Calculated properties

* AlNiCoNb in F4̄3m, cubic: SevenNet-l3i5 (machine-learned potential) atomic volume 13.3 A^3/atom